Q: What does r²SCAN give for Li2MgPaS4 (I-4m2)?
A: The per-atom electron population of the occupied Pa(6d) states is 2.5, the per-atom electron population of the occupied Pa(5f) states is 1.9, the centroid of the occupied Pa 5f PDOS (E_VBM = 0) is -1.39 eV, the per-atom electron population of the occupied S(3p) states is 4.9 and the centroid of the occupied S 3p PDOS (E_VBM = 0) is -3.72 eV.

Q: What does r²SCAN give for tetragonal CrMnRuSi (I-4m2, no. 119)?
A: The per-atom electron population of the occupied Si(3p) states is 3.1 and the normalized first moment of the occupied Si 3p projected density of states about E_F is -4.13 eV.

Q: What does r²SCAN+rVV10 give for orthorhombic HfRb5S4 (Pmmn, no. 59)?
A: The per-atom electron population of the occupied Rb(4p) states is 6.0, the centroid of the occupied Rb 4p PDOS (E_VBM = 0) is -13.24 eV, the per-atom electron population of the occupied Hf(5d) states is 2.7, the per-atom electron population of the occupied S(3p) states is 5.1 and the centroid of the occupied S 3p PDOS (E_VBM = 0) is -3.88 eV.

Q: What does r²SCAN+rVV10 give for BaFeB (P4/nmm)?
A: The per-atom electron population of the occupied Ba(5p) states is 6.0, the normalized first moment of the occupied Ba 5p projected density of states about E_F is -14.10 eV, the per-atom electron population of the occupied Fe(3d) states is 6.9, the normalized first moment of the occupied Fe 3d projected density of states about E_F is -2.39 eV, the per-atom electron population of the occupied B(2p) states is 2.8 and the normalized first moment of the occupied B 2p projected density of states about E_F is -3.03 eV.

Q: What does r²SCAN give for cubic Ca8N4P (F-43m, no. 216)?
A: The per-atom electron population of the occupied P(3p) states is 4.9, the centroid of the occupied P 3p PDOS (E_VBM = 0) is -1.15 eV, the per-atom electron population of the occupied N(2p) states is 4.9 and the centroid of the occupied N 2p PDOS (E_VBM = 0) is -1.18 eV.

Task: estimate the r²SCAN result for trigonal Hf2Sc7 (P-31m, no. 162).
Answer: per-atom electron population of the occupied Sc(3d) states 1.8, normalized first moment of the occupied Sc 3d projected density of states about E_F -0.96 eV, per-atom electron population of the occupied Hf(5d) states 3.2 and normalized first moment of the occupied Hf 5d projected density of states about E_F -1.12 eV

Task: estimate the r²SCAN+U result for triclinic MgO3V (P-1, no. 2).
Answer: per-atom electron population of the occupied V(3d) states 2.9, centroid of the occupied V 3d PDOS (E_VBM = 0) -3.65 eV, per-atom electron population of the occupied O(2p) states 5.1 and centroid of the occupied O 2p PDOS (E_VBM = 0) -3.85 eV

Task: estimate the r²SCAN+rVV10 result for tetragonal Ag2CeLaSb4 (P4mm, no. 99).
Answer: per-atom electron population of the occupied Ce(4f) states 1.2, normalized first moment of the occupied Ce 4f projected density of states about E_F -0.35 eV, per-atom electron population of the occupied Ag(4d) states 9.8, normalized first moment of the occupied Ag 4d projected density of states about E_F -4.83 eV, per-atom electron population of the occupied Sb(5s) states 1.6 and normalized first moment of the occupied Sb 5s projected density of states about E_F -9.16 eV

Task: estimate the r²SCAN result for BaCePt2As2 (P-3m1).
Answer: per-atom electron population of the occupied Ce(4f) states 1.2 and normalized first moment of the occupied Ce 4f projected density of states about E_F -0.33 eV

Task: estimate the r²SCAN result for monoclinic LaNa2NpS4 (P2/m, no. 10).
Answer: per-atom electron population of the occupied La(5d) states 1.8, per-atom electron population of the occupied La(4f) states 0.2, centroid of the occupied La 4f PDOS (E_VBM = 0) -2.61 eV, per-atom electron population of the occupied Np(6d) states 1.9, per-atom electron population of the occupied Np(5f) states 4.2 and centroid of the occupied Np 5f PDOS (E_VBM = 0) -0.72 eV

Q: What does r²SCAN give for orthorhombic Ba4MgO8Sb (Cmmm, no. 65)?
A: The per-atom electron population of the occupied Ba(5p) states is 5.9, the normalized first moment of the occupied Ba 5p projected density of states about E_F is -10.59 eV, the per-atom electron population of the occupied Sb(5s) states is 0.7, the normalized first moment of the occupied Sb 5s projected density of states about E_F is -7.42 eV, the per-atom electron population of the occupied Sb(5p) states is 1.1 and the normalized first moment of the occupied Sb 5p projected density of states about E_F is -4.10 eV.

Task: estimate the r²SCAN result for Fe2GaAl (P4/mmm).
Answer: per-atom electron population of the occupied Fe(3d) states 6.8, normalized first moment of the occupied Fe 3d projected density of states about E_F -2.88 eV, per-atom electron population of the occupied Ga(4s) states 1.1, normalized first moment of the occupied Ga 4s projected density of states about E_F -7.84 eV, per-atom electron population of the occupied Ga(4p) states 2.6 and normalized first moment of the occupied Ga 4p projected density of states about E_F -4.44 eV

Task: estimate the r²SCAN+rVV10 result for tetragonal BiP2Sr5 (I4/mcm, no. 140).
Answer: per-atom electron population of the occupied Bi(6s) states 1.8, centroid of the occupied Bi 6s PDOS (E_VBM = 0) -10.41 eV, per-atom electron population of the occupied Bi(6p) states 4.9, centroid of the occupied Bi 6p PDOS (E_VBM = 0) -1.85 eV, per-atom electron population of the occupied P(3p) states 5.0 and centroid of the occupied P 3p PDOS (E_VBM = 0) -1.99 eV

Q: What does r²SCAN give for Na4Ce3SnS8 (R-3m)?
A: The per-atom electron population of the occupied Ce(4f) states is 1.1 and the normalized first moment of the occupied Ce 4f projected density of states about E_F is -0.62 eV.

Task: estimate the r²SCAN result for LaCeCd2As2O2 (P4mm).
Answer: per-atom electron population of the occupied La(5d) states 1.3, centroid of the occupied La 5d PDOS (E_VBM = 0) -4.63 eV, per-atom electron population of the occupied La(4f) states 0.2, centroid of the occupied La 4f PDOS (E_VBM = 0) -3.71 eV, per-atom electron population of the occupied Ce(5d) states 1.3 and centroid of the occupied Ce 5d PDOS (E_VBM = 0) -4.64 eV

Task: estimate the r²SCAN result for tetragonal N2TeU2 (I4/mmm, no. 139).
Answer: per-atom electron population of the occupied U(6d) states 1.9, normalized first moment of the occupied U 6d projected density of states about E_F -4.21 eV, per-atom electron population of the occupied U(5f) states 2.8, normalized first moment of the occupied U 5f projected density of states about E_F -1.20 eV, per-atom electron population of the occupied N(2p) states 3.7 and normalized first moment of the occupied N 2p projected density of states about E_F -3.93 eV